DFT results

Compound  Symmetry  System  Method  Remark  Result
a-SiO$_2$ surface at a coverage of 4.1 OH/nm²  -  band of the wag of CH2 bonded to C and N (mixed with the umbrella of CH3 bonded to C; 3 modes per cell) at the reacting site after the step O-H* + Hf(NEtMe)4 → O-Hf(NEtMe)3* + HNEtMe, simulation cell of 1.5 nm²  rev-vdW-DF2  not checked against measurements; one small patch, and a learned potential made the glass; the product may have lower forms  absolute IR intensity A per cell (E-field perpendicular to the surface) 10 km/mol
one Pd atom on free-standing monolayer 1H-MoS2 with O in place of one S of the upper face  -  -  HSE06+rVV10 on r²SCAN+rVV10 geometries  the same calculation in r2SCAN+rVV10 missed its lab check  adsorption energy at the most stable site, relative to the isolated atom (positive = bound) 2.15 eV; energy of the most strongly bound site measured from the adatom state on the pristine sheet 0.00 eV
the reaction Mo(NH)F4* → Mo(NH)F3* + F* on Mo/N-terminated β-Mo2N(001)  -  -  rev-vdW-DF2  -  length of the breaking Mo-F bond in the transition state 3.33 Å; ν$_{imag}$ of the transition state (magnitude, slab frozen) 62 cm⁻¹; net adsorbate charge at the transition state from Bader analysis -1.72 e; zero-point energy correction to the forward activation energy -0.04 eV
amorphous Si3N4 with 4.3 NH2 and 4.3 NH per nm²  -  reaction N-H* + MoCl5 → N-MoCl4* + HCl at a full inhibitor layer of acetic acid (bound by AcOH + NH2* → C2H3O2* + NH3; 4.3 per nm²), less one molecule per cell,, 1.16 nm² cell, gas at 10 Pa  transition-state theory on optB88-vdW//r²SCAN+rVV10  not checked against measurements; a higher saddle may lie on the way; from a constrained structure, not a true saddle; its edge-sharing tetrahedra may be unusually reactive; one patch of a glass that a learned potential made; the by-product is still bonded; the slab has a lower form; with estimated vibrations  log10 of the back-reaction rate constant in s⁻¹ at 400 °C 9.4
gaseous GeMe3(SiH3)  -  name: trimethyl(silyl)germane  ωB97M-V//ωB97X-D3(BJ)  -  Si(3p) character of the hole left by vertical ionisation 35 %; Ge(4p) character of the hole left by vertical ionisation 27 %; C(2p) character of the hole left by vertical ionisation 17 %; H(1s) character of the hole left by vertical ionisation 15 %; root-mean-square radius of the orbital emptied on vertical ionisation 2.0 Å
Si$_2$Ti  No. 70  unsupported 0.43-nm-thick nanosheet with (001) faces, made, 2-atomic-layer slab, current in the [1-10] direction at 300 K, axes chosen so that a < b < c  r²SCAN  not checked against measurements  ballistic-limit G/W (chemical potential shift Δμ = -0.2 eV) 3.72 G₀/nm; ballistic-limit G/W (chemical potential shift Δμ = -0.1 eV) 4.15 G₀/nm; ballistic-limit G/W (chemical potential shift Δμ = +0.1 eV) 4.40 G₀/nm; ballistic-limit G/W (chemical potential shift Δμ = +0.2 eV) 4.15 G₀/nm
Cu in place of one Mo atom in the top plane of the Mo(111) surface  -  -  BEEF-vdW on rescaled rev-vdW-DF2 geometries  the same calculation in rev-vdW-DF2 missed its lab check on pure metals; reference state: run without spin, though it may be magnetic  solute segregation energy (zero at the corresponding site 5.2 Å deep, negative where this site is more stable) -1.66 eV
amorphous In-Zn mixed oxide with a molar In-to-Zn ratio of 1:3  -  O atom (bonded to 4 Zn; 3.49 Å from the defect) at an O vacancy holding one H (charge +1; as H on metal; the missing O was bonded to 4 Zn; nearest metals Zn at 1.7 Å, Zn at 2.0 Å, Zn at 2.4 Å, Zn at 2.6 Å and Zn at 3.4 Å)  LAK on r²SCAN geometries  such values missed their lab check; a learned potential made the glass; includes a lasting rearrangement of the glass; the sign means little, as η is near 1  C_Q(¹⁷O) -2.53 MHz
CoSi$_2$/GaN/CoSi$_2$ stack in short circuit ((0001)-oriented wurtzite film, Si-terminated (111) electrodes)  -  8 cation planes thick, fluorite-type CoSi2 strained to fit the film, abrupt single-domain model, planes counted from the interface that the polarization points away from  r²SCAN+rVV10  not checked against measurements; an electrode reconstructed  average cation Bader charge in cation layer 7 1.62 e; average cation Bader charge in cation layer 8 1.30 e
clean Al(111) slab  -  etch step NF3(g) → F (on 1 Al) + NF2 (on 2 Al) (NF3 breaking its N-F bond), cell area 1.10 nm²  r²SCAN+rVV10  -  ΔZPE of activation from the adsorbed state -0.05 eV; zero-point correction to the apparent activation barrier, measured from the separated reactants -0.05 eV; ZPE correction to E$_{ads}$ before reaction 0 eV; ΔE$_{ZPE}$ for the reaction, from isolated reactants to product -0.05 eV
hexagonal wurtzite AlN with a cation-site Ti fraction of 8.33% and an anion-site C fraction of 8.33%  -  σ = 0, monodomain, single SQS configuration, Al$_{44}$Ti$_4$C$_4$N$_{44}$  r²SCAN+rVV10  not checked against measurements  e$_{33}$ 1.77 C/m2; e$_{31}$ -0.61 C/m2; e$_{15}$ -0.25 C/m2; e$_{31}$,eff of a substrate-clamped thin film -1.24 C/m2
gas-phase reaction VHCl3 → VCl3 + H  -  -  CCSD(T)//PBE0-D3(BJ)  not checked against measurements; the program warned about an electronic state  BDE at 298 K 201.4 kJ mol⁻¹
anatase TiO2 with 2 Gd for Ti and 1 O vacancy in 16 formula units  -  lowest arrangement found, stress-free, space group P1, the ideal anatase cell's axes a ≤ b  PBEsol on r²SCAN+rVV10 geometries  not checked against measurements; the anatase cell is probably only metastable  average Born effective charge of O along the a axis -2.89 e; bb component of the Born effective charge tensor averaged over O sites -3.06 e; mean Born effective charge Z*$_{cc}$ of O -2.67 e
one Y atom on a substrate-free 1T-HfSe$_2$ single layer with an isolated Se vacancy in the upper atomic plane of Se  -  -  HSE06+rVV10 on r²SCAN+rVV10 geometries  not checked against measurements; may not be converged; assumes that the spin changes freely  top-to-bottom penetration barrier (E$_b$) from the as-landed adsorbed state 2.31 eV; E$_a$ for penetration of the sheet from below, from the landing site 1.95 eV
chlorine-terminated germanium (111) with one Ge-Cl bond per top-layer atom  -  etch step (*Ge)3GeCl + H2O(g) → (*Ge)2GeCl(OH) + *GeH (H2O breaking the Ge-Ge back bond), in-plane cell area of 1.25 nm²  HSE06-D3(BJ)//r²SCAN+rVV10 with a ωB97M-V cluster correction  r2SCAN+rVV10 missed its lab check on barriers  barrier height ΔE‡ above the adsorbed pre-reaction complex 2.44 eV; TS energy relative to isolated reactants 2.32 eV; reverse barrier 1.23 eV; overall reaction barrier, taken as the greatest climb from any state to one after it 2.44 eV
MeCp adsorbed on Ir(111) precovered with 5.6 CO per nm²  -  1.61 nm² cell  RPBE//rev-vdW-DF2  the same calculation in rev-vdW-DF2 missed its lab check on clean surfaces; the clean surface's cell may differ in width  ΔΔE_ads vs. clean surface (positive = weaker binding) 0.78 eV